{"formula": "V₂CS₂", "sg": "P3̄m1, No. 164", "case": "isolated sheet, 3L", "xc": "DFT-LDA", "density of states within about 0.2 eV of the Fermi level [states/eV per atom]": 0.338}
{"formula": "BaAg₂BSe₄", "sg": "I4̄2m, No. 121", "case": "(100)-oriented surface, 17.0 Å thick layer", "xc": "HISS", "density of states within about 0.2 eV of the Fermi level [states/eV per atom]": 0.290}
{"formula": "Be2Re", "case": "(10-10) film, about 11 Å thick", "xc": "DFT-LDA", "density of states within about 0.2 eV of the Fermi level [states/eV per atom]": 0.471}
{"formula": "SrMgAu2Zn2", "sg": "P-3m1", "case": "(11-20) surface, 6.7 Å film", "xc": "DFT (PBEsol)", "density of states within about 0.2 eV of the Fermi level [states/eV per atom]": 0.547}
{"formula": "Rh₆CuAl₅", "sg": "Cmmm, No. 65", "case": "(010)-oriented surface, 18.8 Å thick layer", "xc": "SOGGA", "density of states within about 0.2 eV of the Fermi level [states/eV per atom]": 0.386}
{"formula": "Au2Ag7Ga2", "sg": "C2/m", "case": "(010) surface, 8.0 Å film", "xc": "r2SCAN meta-GGA", "remark": "doubtful", "density of states within about 0.2 eV of the Fermi level [states/eV per atom]": 0.343}
{"formula": "InPd₄Sb₃", "case": "(010)-oriented slab, ~11 Å thick, indexed on the ordered crystal's axes", "xc": "DFT (PBEsol)", "remark": "doubtful: the cells may differ in a second way, such as a distortion that only some of them made, so their differences needn't come from the stated change", "density of states within about 0.2 eV of the Fermi level [states/eV per atom]": 0.658}
{"formula": "Ti₂SbTe₂", "sg": "R3̄m, No. 166", "xc": "rVV10", "density of states within about 0.2 eV of the Fermi level [states/eV per atom]": 0.742, "shear modulus (Hill average) [GPa]": 21.84, "Young's modulus (Hill average) [GPa]": 55.91, "elastic constant C11 [GPa]": 87.30, "elastic constant C12 [GPa]": 26.72, "elastic constant C13 [GPa]": 25.83}
{"formula": "YCuSb2", "sg": "P4/nmm", "case": "(100) surface, 8.5 Å film", "xc": "TASK", "density of states within about 0.2 eV of the Fermi level [states/eV per atom]": 0.409}
{"formula": "HfNb₂Ga₂", "sg": "P4/mbm, No. 127", "case": "(100)-oriented surface, 14.0 Å thick layer", "xc": "r2SCAN meta-GGA", "density of states within about 0.2 eV of the Fermi level [states/eV per atom]": 0.851}
{"formula": "Au₄InSnSb₂", "sg": "I4/mmm, No. 139", "case": "(100)-oriented surface, 14.1 Å thick layer", "xc": "optB88-vdW", "remark": "doubtful", "density of states within about 0.2 eV of the Fermi level [states/eV per atom]": 0.486}
{"formula": "Sr2NiCu", "sg": "R3m", "xc": "WC", "density of states within about 0.2 eV of the Fermi level [states/eV per atom]": 0.721, "mean Fermi velocity [10⁵ m/s]": 3.990}